{"formula": "H-terminated Si(001)-(2×1) with rebonded SB steps", "case": "reaction PH3(g) + H* → PH2* + H2(g) (exchange with a surface group; the two bonds swap partners) at a surface Si atom that is rebonded to a step, surface cell area 4.73 nm²", "xc": "ωB97M-V//r2SCAN+rVV10 with a CCSD(T) cluster correction", "remark": "not checked against measurements", "E_a from the adsorbed state [eV]": 2.61, "relative energy of the transition state (zero = separated reactants) [eV]": 2.29, "barrier for the back reaction of the adsorbed products [eV]": 2.59, "overall kinetic barrier for reaction and desorption (largest cumulative climb between any state and a later one) [eV]": 2.61}
{"formula": "amorphous SiO2 surface with an OH density of 4.1 nm⁻²", "case": "reaction OH* + Si(OH)(OtBu)3 → C12H27O4Si* + H2O (Si(OH)(OtBu)3 = tris(tert-butoxy)(hydroxy)silane), 1.45 nm² surface unit cell", "xc": "ωB97M-V//r2SCAN+rVV10", "remark": "r2SCAN+rVV10 missed its lab check on barriers; one patch of a glass that a learned potential made; the slab has a lower form", "activation barrier relative to the adsorbed state [eV]": 1.52, "ΔE_TS (vs. separated reactants) [eV]": -0.04}
{"formula": "H-covered Si0.5Ge0.5(100) surface (2×1, 1 H on each dimer atom)", "case": "etch step (*Ge)2(*GeH)Si(OH) + H2O(g) + H2O(g) → (*Ge)2Si(OH)2 + *GeH2 + H2O(g) (H2O breaking the Si-Ge dimer bond, with a second H2O as the proton's relay), site: Si, initial bonds: O 1.66 Å, Ge 2.39 Å, Ge 2.39 Å, Ge 2.46 Å, bond broken: 2.46 Å, cell area: 1.22 nm²", "xc": "r2SCAN+rVV10", "remark": "this method missed its lab check on barriers; one random arrangement of the alloy", "E_a (from the adsorbed state) [eV]": 0.97, "transition state energy E_TS referenced to the free reactants [eV]": 0.03, "transition-state energy relative to the adsorbed products [eV]": 1.26}